Calculated properties

1. Sc₄PtAu₂Zn (space group R3̄m), (112̄0) facet, d_slab = 4.7 Å: HSE06 (remark: doubtful: it includes the strain energy of another functional's geometry) surface energy 1.2 J/m²
2. Y5PtTe4 (space group I4/mmm): r²SCAN calculated band gap 0.0 eV
3. mercuric cyanamide (space group P2₁/c), Au at the Hg position, 1/8 substitution: r2SCAN0 (remark: doubtful: a hybrid seldom loses a moment, so this one has probably kept a false state from its start) calculated widest gap near the Fermi level 3.268 eV, calculated gap between filled and empty levels 0.000 eV, net spin moment of the cell 0.000 μB, largest spin moment on one atom 0.002 μB
4. Y₃GeTe₂ (space group P3̄m1), (101̄0) facet, d_slab = 11.0 Å: r²SCAN density of states within about 0.2 eV of the Fermi level 0.426 states/eV per atom
5. Nb₂PdAl₃ (space group P6₃/mmc), (101̄0) facet, d_slab = 9.0 Å: mTASK density of states within about 0.2 eV of the Fermi level 0.561 states/eV per atom
6. RuRh₂Co₂Al₅ (space group Cm), (010) facet, d_slab = 4.1 Å: r2SCAN+rVV10 net moment 0.3 μB per atom
7. Y₃Ni₇Ge₄ (space group C2/m), neutral Y vacancy defect (site 2 of 2), 28-atom supercell, elemental reference states: MACE-MPA-0 (machine-learned potential) defect formation energy 3.7 eV
8. Hf₂GaC (space group R3̄m), neutral C vacancy defect, 28-atom supercell, elemental reference states: PBEsol defect formation energy 3.2 eV
9. Nb₂Mo₂S₃Se₅ (space group Cm), P at the Se position (site 1 of 5), 1/15 substitution: HSE06+D3(BJ) density of states within about 0.4 eV of the Fermi level 0.261 states/eV per atom
10. Ni₅InP (space group P4/mmm), As at the P position, 1/4 substitution: r2SCAN+SOC (remark: doubtful: the average over energy may be far from the value at the Fermi level itself, and can even change the other way) density of states within about 0.4 eV of the Fermi level 0.400 states/eV per atom
11. Ni₆Cu₇Al (space group Amm2): r²SCAN lattice constant a 4.112 Å, lattice constant b 2.546 Å, lattice constant c 29.76 Å
12. InGaSe₃ (space group Cmc2₁), 2D sheet, thickness 1 layer: HSE06+D3(BJ) electron affinity 4.5 eV